* ZrMoGe in Cmce: r²SCAN r2SCAN electron-phonon resistivity at room temperature in the lowest-resistivity direction 55.05 μΩ-cm, ratio of the largest to the smallest principal resistivity calculated with r2SCAN 1.07, phonon-limited resistivity at 77 K from the Ziman formula (r2SCAN) 9.22 μΩ-cm, phonon-limited temperature coefficient of resistivity α (r2SCAN, 300 K) 0.361 % per K, r2SCAN Drude scattering time τ at room temperature 6.3 fs, ħω_p (r²SCAN) 3.67 eV
* intermetallic HgZn<sub>2</sub>Al<sub>3</sub> in P-3m1: r²SCAN volume 16.8 Å³ per atom
* Mg<sub>2</sub>SeS in R-3m, (10-14) surface: r²SCAN ionization energy 5.32 eV
* VO<sub>2</sub>F in Cmc2<sub>1</sub>: r2SCAN+U ε<sub>inf</sub> 4.19, wavenumber of the softest optical phonon 35 cm^-1, ω<sub>max</sub>(Γ) with LO–TO splitting 1115 cm^-1, maximum refractive index n over all polarization directions 2.52, max. principal BEC of V 8.77 e